Simulation summary

HfMo2O5 (Cmcm) by r²SCAN+U -> formation energy per atom -2.5 eV/atom
CuAs2 (Pca21), temperature: 600, bands: hse06, carriers: electrons, doping: 19 by AMSET without the carriers' screening of phonons (r²SCAN's bands fitted to HSE06's, with spin-orbit coupling) -> fraction of electron scattering due to polar phonons in the pure crystal at 600 K 66 %, 1/τ_POP (electrons, pure crystal, 600 K) 5.2 per ps, electrical conductivity σ calculated with AMSET for 10¹⁹ cm⁻³ electron doping at 600 K 308 S/cm, AMSET-predicted Seebeck coefficient α at 600 K for 10¹⁹ cm⁻³ electron doping -346 μV/K
Cu6HfWTe8 (F-43m) by HSE06 hybrid DFT -> calculated fundamental gap including spin–orbit effects 1.14 eV, theoretical density 6.70 g/cm^3, E_compound − E_competing phases -7 meV/atom
K2In2BiSb (P4/nmm) by r²SCAN+rVV10 -> total magnetic moment per atom 0.0 μB per atom
BaCoN (Pnma) by r2SCAN meta-GGA -> volume per atom 21 Å³/atom
Ba3Sr2In2Se6 (R-3m) by HSE06 hybrid DFT -> calculated minimum vertical gap between the valence and conduction bands 2.09 eV
Ni2Be6Si(116) slab (I41/amd), no spin by r2SCAN meta-GGA -> work function Φ 4.4 eV
wurtsalt ZnZrN2 by HSE06 with spin-orbit coupling where it matters, over all directions -> electron effective mass m* 1.17 m_0
AgAlSi2P4 (Pmn21), carriers: holes, per-atom: 0.1 by r2SCAN meta-GGA -> r2SCAN superconducting transition temperature at a doping of 0.1 holes per atom 0.0 K, anisotropic Tc at a doping of 0.1 holes per atom (r2SCAN) 0.0 K, r2SCAN electron-phonon coupling constant λ at a doping of 0.1 holes per atom 0.28, logarithmic average phonon frequency ω_log at 0.1 holes per atom in r2SCAN 13.5 meV
NiV2O5 (Cmcm) by r²SCAN+U -> shear elastic modulus 43 GPa, elastic modulus 114 GPa
MnTi3Cl8 (P-3m1), temperature: 300 by Boltzmann equation in r²SCAN+U+rVV10 -> average frequency-normalised phonon broadening at 300 K from r2SCAN+U Boltzmann transport calculations 2.00 %, off-diagonal share of the phonon thermal conductivity at 300 K in an r2SCAN+U BTE calculation 2.00 %
LuHf3NiRh3Bi4(11-20) slab (R3m), no spin by r²SCAN+rVV10 -> work function Φ 4.2 eV
ZrCoGe(112) slab (Pnma) by r2SCAN meta-GGA -> surface formation energy 2.0 J/m^2
TlCuHfS3 (Cmcm) by r2SCAN meta-GGA -> total magnetic moment per atom 0.0 μB per atom
ordered Hf0.75Ti0.25O2 (I-42m) by r2SCAN meta-GGA -> high-frequency dielectric constant ε∞ 5.00, frequency of the softest optical mode at the Brillouin-zone center 64 cm-1, highest zone-centre vibrational frequency including the LO shift 792 cm-1, mean polar phonon frequency 102 cm-1
SrV3O9 (C2221) by r2SCAN meta-GGA (remark: the magnetic order is undecided) -> total magnetic moment per atom 0.1 μB per atom